Crystal; Case; Functional; Remark; Initial-state Zn 1s binding energy relative to the average for zinc in the defect-free film [eV]; Initial-state Zn 1s core-level binding energy shift relative to the same atom in the defect-free structure [eV]
a-In–Ga–Zn–O with cation ratio In:Ga:Zn = 1:1:4; "Zn atom (bonded to 4 O; 3.56 Å from the defect) at an O vacancy holding one H (charge -1; as H on metal; the missing O was bonded to 1 In, 1 Ga and 1 Zn; nearest metals Ga at 2.0 Å, In at 2.1 Å, Zn at 2.4 Å, In at 3.2 Å and Zn at 3.5 Å)"; r²SCAN; "not checked against measurements; a learned potential made the glass; it may ionize in a larger cell; metals trap two of the electrons, and in HSE06 such forms are almost never as stable as charge +1; without the cell's charged background, about 0.2 eV higher per unit of positive charge; with the core hole its sign may differ"; 0.23; 0.06
amorphous In-Ga-Zn oxide (In:Ga:Zn = 1:3:2); "Zn atom (bonded to 3 O and 1 H; to 4 O without the defect; 1.77 Å from the defect) at an O vacancy holding one H (charge +1; as H on metal; the missing O was bonded to 2 Ga and 1 Zn; nearest metals Ga at 1.9 Å, Zn at 1.9 Å, Ga at 2.4 Å, Ga at 3.7 Å and Zn at 3.9 Å)"; r²SCAN; "not checked against measurements; a learned potential made the glass; without the cell's charged background, about 0.2 eV higher per unit of positive charge; with the core hole its sign may differ"; 0.80; 0.88
a-InZnO (In:Zn = 1:3); "Zn atom (bonded to 4 O; 3.21 Å from the defect) at an O vacancy (charge +2; the missing O was bonded to 2 In and 2 Zn; nearest metals In at 1.6 Å, Zn at 2.8 Å, In at 2.8 Å, Zn at 3.2 Å and Zn at 3.2 Å)"; r²SCAN; "not checked against measurements; a learned potential made the glass; includes a lasting rearrangement of the glass; without the cell's charged background, about 0.2 eV higher per unit of positive charge; with the core hole its sign may differ"; 0.02; 0.15
non-crystalline InGaZnO4 formed by cooling at 3 kelvin per picosecond; "Zn atom (bonded to 4 O; 3.16 Å from the defect) at interstitial H (charge -1; as a hydroxyl; nearest metals Ga at 2.6 Å, Ga at 2.6 Å, Zn at 3.1 Å, Zn at 3.1 Å and Zn at 3.2 Å)"; r²SCAN; "not checked against measurements; a learned potential made the glass; metals trap two of the electrons, and in HSE06 such forms are almost never as stable as charge +1; includes a lasting rearrangement of the glass; without the cell's charged background, about 0.2 eV higher per unit of positive charge; with the core hole its sign may differ"; 0.08; 0.22